{"formula": "BiKGeO4", "sg": "P21/m", "xc": "DFT (r2SCAN)", "electron mass (along a) [m_e]": 0.56, "electron mass (along b) [m_e]": 0.94, "electron mass (normal to the ab plane) [m_e]": 7.6}
{"formula": "monoclinic zinc diarsenide", "xc": "DFT (r2SCAN)", "electron mass (at 8° from c) [m_e]": 0.10, "electron mass (at 8° from the normal to the bc plane) [m_e]": 0.23, "electron mass (along b) [m_e]": 0.29, "measured": "electron mass 0.35 m_e (monoclinic)"}
{"formula": "caesium sulfamate (CsNH2SO3)", "sg": "Pnma", "xc": "DFT (r2SCAN)", "electron mass (along c) [m_e]": 0.49, "electron mass (along b) [m_e]": 0.51, "electron mass (along a) [m_e]": 0.59}
{"formula": "K2TiO2S", "sg": "C2/c", "xc": "DFT (r2SCAN)", "electron mass (at 2° from c) [m_e]": 1.1, "electron mass (along b) [m_e]": 1.9, "electron mass (at 2° from the normal to the bc plane) [m_e]": 5.3}
{"formula": "barium neodymium iron oxide (Ba2Nd2Fe4O11)", "sg": "Cmmm", "xc": "r2SCAN+U", "electron mass (along b) [m_e]": 1.6, "electron mass (along a) [m_e]": 2.4, "electron mass (along c) [m_e]": 2.7}
{"formula": "InKBrCl", "sg": "P4mm", "xc": "r2SCAN+rVV10", "electron mass (in the ab plane) [m_e]": 0.24, "electron mass (along c) [m_e]": 1.5}
{"formula": "Ra2PrBiO6", "sg": "R-3", "xc": "DFT (r2SCAN)", "electron mass (in the ab plane) [m_e]": 0.44, "electron mass (along c) [m_e]": 0.45}
{"formula": "CdBiO2I", "sg": "P21/m", "xc": "r2SCAN+rVV10", "electron mass (at 3° from the normal to the bc plane) [m_e]": 0.35, "electron mass (at 3° from c) [m_e]": 0.58, "electron mass (along b) [m_e]": 1.1}